Calculated properties

Q: What does r2SCAN give for CuTh2AsN2 in #194 (temperature: 300)?
A: The largest eigenvalue of κ_lat (r2SCAN, phonon BTE, T = 300 K) is 4.30 W/m·K, the r2SCAN phonon thermal conductivity κph in the direction of poorest heat conduction at 300 K is 1.82 W/m·K, the lattice thermal conductivity anisotropy κ_max/κ_min at 300 K (r2SCAN) is 2.4, the lattice contribution to the thermal conductivity at 300 K (directional average, single isotope per element, r2SCAN + BTE) is 3.48 W/m·K, the mean relative phonon linewidth at 300 K (r2SCAN) is 3.9 % and the ratio of coherence conductivity κc to total lattice thermal conductivity κL at 300 K (BTE with the r2SCAN functional) is 4 %.

Q: What does r2SCAN give for CsTlI2F4 in #166?
A: The formation energy per atom is -1.7 eV/atom.